DFT results

DFT-r2SCAN run on tetragonal NiTa [P4/nmm, no. 129], vanadium on the Ta site, site fraction 1/16 finished: ΔE_sub = 0.34 eV
DFT-HSE06 run on Zr2Ti4CrN7 [I4/mmm], V substituting for Ti (site 2 of 2), 5% V (remark: not the ground state) finished: largest local spin magnetic moment μ_spin = 2.762 Bohr magnetons